DFT results

| Compound | Space group | Functional | Volume per atom [Å^3/atom] |
|---|---|---|---|
| MgTlBiH | P4/nmm | PBEsol | 21 |
| LiBe2F5 | C2/c | r2SCAN+rVV10 | 11 |